{"compound": "Si(100)-(2×1), with one F on each dimer atom", "system": "one impact of a neutral 50 eV Ar atom, incident along the normal, aimed at a point 0.1 Å from the highest Si atom, on a line that passes 0.59 Å from F 1.5 Å above the top and 0.10 Å from Si at the top, slab at 0 K, depths below the host's highest atom, negative above it", "method": "r²SCAN molecular dynamics", "remark": "one trajectory, not a mean", "nearest-neighbor distance of the projectile at t = 0.8 fs [angstrom]": 3.23, "nearest-neighbor distance of the projectile at t = 5 fs [angstrom]": 2.59, "nearest-neighbor distance of the projectile at t = 9.2 fs [angstrom]": 1.98, "nearest-neighbor distance of the projectile at t = 13.6 fs [angstrom]": 1.47, "nearest-neighbor distance of the projectile at t = 16.7 fs [angstrom]": 1.38, "nearest-neighbor distance of the projectile at t = 19.1 fs [angstrom]": 1.50}
{"compound": "amorphous SiO2 with free OH at a surface density of 1.4 groups/nm²", "system": "one impact of a neutral 50 eV Ar atom, incidence angle 30° to the normal, impact parameters 1.65 Å (O, 0.6 Å below the top) and 1.90 Å (Si, 1.2 Å below the top), 0 K, depth zero at the highest host atom, positive inward, negative outward", "method": "r²SCAN molecular dynamics", "remark": "one trajectory, not a mean; a learned potential made the glass", "nearest-neighbor distance of the projectile at t = 348.5 fs [angstrom]": 3.54}
{"compound": "initially bare TiN(100), after adding 8.4 O per nm²", "system": "one impact of a neutral 25 eV Ar atom, target at 0 K, bombarded at normal incidence, line of incidence 1.91 Å from O (0.2 Å above the surface) and 0.89 Å from N (2.0 Å deep), depth zero at the highest host atom, negative on the vacuum side", "method": "r²SCAN molecular dynamics", "remark": "one trajectory, not a mean", "nearest-neighbor distance of the projectile at t = 39.2 fs [angstrom]": 1.65, "nearest-neighbor distance of the projectile at t = 129 fs [angstrom]": 2.60, "nearest-neighbor distance of the projectile at t = 208.9 fs [angstrom]": 3.06, "nearest-neighbor distance of the projectile at t = 258.9 fs [angstrom]": 2.99, "nearest-neighbor distance of the projectile at t = 334.5 fs [angstrom]": 3.87}
{"compound": "clean W(110) surface", "system": "one impact of a neutral 5 eV Cl atom, normally incident, aimed 0.87 Å from a top-layer W atom and 0.84 Å from one 2.1 Å deep, substrate temperature 0 K, depths relative to the highest substrate atom, negative above it", "method": "r²SCAN molecular dynamics", "remark": "one trajectory, not a mean", "nearest-neighbor distance of the projectile at t = 57.5 fs [angstrom]": 2.33, "nearest-neighbor distance of the projectile at t = 68.4 fs [angstrom]": 2.49, "nearest-neighbor distance of the projectile at t = 193.3 fs [angstrom]": 2.30, "nearest-neighbor distance of the projectile at t = 318.4 fs [angstrom]": 3.12, "nearest-neighbor distance of the projectile at t = 466.5 fs [angstrom]": 3.89, "nearest-neighbor distance of the projectile at t = 699.8 fs [angstrom]": 3.83}
{"compound": "a-Si3N4 with F and NH after structural rearrangement", "system": "one impact of a neutral 50 eV Ar atom, normal impact, in-plane distance from the aim point 0.33 Å for H (depth 1.0 Å) and 0.78 Å for N (depth 1.8 Å), sample at 0 K, depths referenced to the topmost host atom, negative outward", "method": "r²SCAN molecular dynamics", "remark": "one trajectory, not a mean; a learned potential made the glass", "nearest-neighbor distance of the projectile at t = 24 fs [angstrom]": 1.76, "nearest-neighbor distance of the projectile at t = 30.1 fs [angstrom]": 2.14, "nearest-neighbor distance of the projectile at t = 44.2 fs [angstrom]": 1.83, "nearest-neighbor distance of the projectile at t = 77.4 fs [angstrom]": 2.46, "nearest-neighbor distance of the projectile at t = 198.6 fs [angstrom]": 2.49, "nearest-neighbor distance of the projectile at t = 279.6 fs [angstrom]": 2.70}
{"compound": "bare (-111)-oriented monoclinic HfO2 surface", "system": "one impact of a neutral 25 eV Ar atom, incidence angle 30° to the normal, impact parameters 0.55 Å (Hf, 1.2 Å below the top) and 1.68 Å (O, 0.6 Å below the top), 0 K, depth zero at the highest host atom, positive inward, negative outward", "method": "r²SCAN molecular dynamics", "remark": "one trajectory, not a mean", "nearest-neighbor distance of the projectile at t = 1.2 fs [angstrom]": 3.42, "nearest-neighbor distance of the projectile at t = 7.1 fs [angstrom]": 3.12, "nearest-neighbor distance of the projectile at t = 13 fs [angstrom]": 2.93, "nearest-neighbor distance of the projectile at t = 18.9 fs [angstrom]": 2.47, "nearest-neighbor distance of the projectile at t = 24.9 fs [angstrom]": 1.88, "nearest-neighbor distance of the projectile at t = 30.2 fs [angstrom]": 1.60}